- hexagonal BaGe$_2$ (P6/mmm): r²SCAN, from the optical spectrum free-carrier plasma energy 4.22 eV
- Ir3Si (I4/mcm): r²SCAN, from the optical spectrum free-carrier plasma energy 2.60 eV
- LiGe (P4/mmm): r²SCAN, from the optical spectrum free-carrier plasma energy 9.63 eV
- trigonal Ag$_2$SbTe$_3$ (P-3m1): r²SCAN+rVV10, from the optical spectrum free-carrier plasma energy 4.63 eV
- hexagonal BaMg$_3$In$_2$ (P6/mmm): r²SCAN, from the optical spectrum free-carrier plasma energy 4.72 eV
- cubic LiScAu$_2$ (Fm-3m): r²SCAN, from the optical spectrum free-carrier plasma energy 6.94 eV
- r-TiAl$_2$: r²SCAN, from the optical spectrum free-carrier plasma energy 3.40 eV
- hexagonal Mg$_6$AuGa$_2$ (P-62m), wavelength: 300, thickness: 10: PBEsol, from the optical spectrum free-carrier plasma energy 5.29 eV
- Nb2BN (Cmcm): r²SCAN, from the optical spectrum free-carrier plasma energy 4.80 eV
- rhombohedral ThHfN$_2$ (R-3m): r²SCAN, from the optical spectrum free-carrier plasma energy 4.82 eV
- trigonal BaMg$_2$RhH$_8$ (P-3m1): r²SCAN+rVV10, from the optical spectrum free-carrier plasma energy 3.00 eV
- IrSn2 (Fm-3m): r²SCAN, from the optical spectrum free-carrier plasma energy 6.00 eV
- orthorhombic CaMoO$_3$ (Pnma): r²SCAN, from the optical spectrum free-carrier plasma energy 2.34 eV
- LuZn2 (Imma): r²SCAN+rVV10, from the optical spectrum free-carrier plasma energy 4.82 eV
- NaLi2Cu2P2 (P63mc): r²SCAN, from the optical spectrum free-carrier plasma energy 4.25 eV
- cubic CoSn$_2$ (Fm-3m): r²SCAN, from the optical spectrum free-carrier plasma energy 5.32 eV
- trigonal Y$_3$TcRu$_2$ (P-3m1): r²SCAN, from the optical spectrum free-carrier plasma energy 6.00 eV
- cubic BaBi$_4$Sb$_3$ (Pm-3m): r²SCAN, from the optical spectrum free-carrier plasma energy 4.74 eV
- trigonal Ni$_3$Si$_5$P (P3m1): r²SCAN, from the optical spectrum free-carrier plasma energy 4.57 eV
- trigonal CaIn$_5$N$_2$ (P-3m1), wavelength: 633, thickness: 10: r²SCAN+rVV10, from the optical spectrum free-carrier plasma energy 4.44 eV
- tetragonal Ca$_2$Pb$_5$Sb (P4/mmm): r²SCAN, from the optical spectrum free-carrier plasma energy 5.58 eV
- tetragonal Na$_5$InS$_2$ (P4/nmm): r²SCAN+rVV10, from the optical spectrum free-carrier plasma energy 3.64 eV
- tetragonal Na$_2$SnBi (P4/mmm), wavelength: 633, thickness: 10: PBEsol, from the optical spectrum free-carrier plasma energy 7.22 eV
- LiZnGa (Imm2), wavelength: 300, thickness: 10: PBEsol, from the optical spectrum free-carrier plasma energy 6.35 eV
- hexagonal LiLuI$_3$ (P6$_3$22): r²SCAN+rVV10, from the optical spectrum free-carrier plasma energy 2.42 eV
- cubic Li$_2$RhPb (F-43m): r²SCAN, from the optical spectrum free-carrier plasma energy 6.41 eV
- tetragonal TiTa$_4$C$_5$ (I4/m): r²SCAN, from the optical spectrum free-carrier plasma energy 7.16 eV
- tetragonal SrInN (P4/nmm): r²SCAN+rVV10, from the optical spectrum free-carrier plasma energy 3.84 eV
- tetragonal BaAlSiBi (I4/mmm), wavelength: 555, thickness: 10: r²SCAN, from the optical spectrum free-carrier plasma energy 4.45 eV
- hexagonal CaZn$_3$Ga$_2$ (P6/mmm): r²SCAN, from the optical spectrum free-carrier plasma energy 6.48 eV
- tetragonal SrCdTl$_2$ (P4/mmm), wavelength: 532, thickness: 10: PBEsol, from the optical spectrum free-carrier plasma energy 6.90 eV
- rhombohedral BiO (R-3m), wavelength: 633, thickness: 10: r²SCAN, from the optical spectrum free-carrier plasma energy 5.38 eV